Calculated properties

Crystal & Case & Method & Remark & ⁷¹Ga quadrupole coupling constant (C_Q) [MHz] \\
\hline
amorphous In-Ga-Zn oxide (In:Ga:Zn = 2:3:1) & Ga atom (bonded to 4 O at 1.80 to 1.92 Å) (the higher in coupling of 2 such), defect-free, quenched sample 3 & LAK on r²SCAN geometries & such values missed their lab check; a learned potential made the glass & 22.4 \\
non-crystalline Ga$_2$O$_3$ & Ga atom (bonded to 4 O; 3.74 Å from the defect) at interstitial H (charge +1; as a hydroxyl; nearest metals Ga at 2.5 Å, Ga at 2.5 Å, Ga at 2.8 Å, Ga at 2.9 Å and Ga at 3.2 Å) & HSE06 on r²SCAN geometries & such values missed their lab check; a learned potential made the glass; includes a lasting rearrangement of the glass; the sign means little, as η is near 1 & -22.3 \\